DFT results

When interstitial krypton in MgZrO3 (R3c, no. 161) is calculated with the study of a defect (r2SCAN, against HSE06's band edges), the defect's formation energy in mid-gap, under the growth that favours it is 8.49 eV and the interstitial's formation energy in mid-gap, from its element is 8.49 eV.
When interstitial Be in SrCa3O4 (Pm-3m) is calculated with the study of a defect (r2SCAN, against HSE06's band edges), the defect's formation energy in mid-gap, under the growth that favours it is 0.40 eV and the interstitial's formation energy in mid-gap, from its element is 0.33 eV.
When a gallium interstitial in AgCuGa2O4 (P-6m2, no. 187) is calculated with the study of a defect (r2SCAN, against HSE06's band edges), the defect's formation energy in mid-gap, under the growth that favours it is 4.91 eV and the interstitial's formation energy in mid-gap, from its element is 1.86 eV.
We ran the study of a defect (r2SCAN+rVV10, against HSE06's band edges) on interstitial sodium in CuCd2GaSe4 (I-42m, no. 121) and found that its defect's formation energy in mid-gap, under the growth that favours it is 1.11 eV and its interstitial's formation energy in mid-gap, from its element is -0.68 eV.
When interstitial zinc in Sr4Bi2O (I4mm, no. 107) is calculated with the study of a defect (r2SCAN+rVV10, against HSE06's band edges), the defect's formation energy in mid-gap, under the growth that favours it is 1.42 eV and the interstitial's formation energy in mid-gap, from its element is 1.33 eV.
We ran the study of a defect (r2SCAN+rVV10, against HSE06's band edges) on interstitial Br in Hg2CdTe2Se (Cmc21) and found that its defect's formation energy in mid-gap, under the growth that favours it is 1.21 eV and its interstitial's formation energy in mid-gap, from its element is 0.13 eV.
When a gallium substitutional on magnesium in Mg6NiO8 (Fm-3m, no. 225) is calculated with the study of a defect (r2SCAN, against HSE06's band edges, with one trapped carrier's self-interaction removed), the defect's formation energy in mid-gap, under the growth that favours it is -0.09 eV and the defect's formation energy in mid-gap on its cheapest site, under the growth that favours it is -0.09 eV.
When interstitial lithium in CaMgTi2O6 (R3, no. 146) is calculated with the study of a defect (r2SCAN, against HSE06's band edges), the defect's formation energy in mid-gap, under the growth that favours it is -0.74 eV and the interstitial's formation energy in mid-gap, from its element is -1.97 eV.
When the oxygen vacancy in Ca2HfO4 (Pbam, no. 55) is calculated with the study of a defect (r2SCAN, against HSE06's band edges), the defect's formation energy in mid-gap, under the growth that favours it is -0.64 eV.
We ran the study of a defect (r2SCAN+rVV10, against HSE06's band edges) on Ge on Te's site in Zn5Te4Se (P3m1) and found that its defect's formation energy in mid-gap, under the growth that favours it is 1.77 eV.
We ran the study of a defect (r2SCAN, against HSE06's band edges) on interstitial magnesium in Ca3MoO6 (R-3, no. 148) and found that its defect's formation energy in mid-gap, under the growth that favours it is -0.78 eV and its interstitial's formation energy in mid-gap, from its element is -3.45 eV.
When Si on P's site in ZnAlPS (R3m) is calculated with the study of a defect (r2SCAN, against HSE06's band edges, with one trapped carrier's self-interaction removed), the defect's formation energy in mid-gap, under the growth that favours it is 1.37 eV.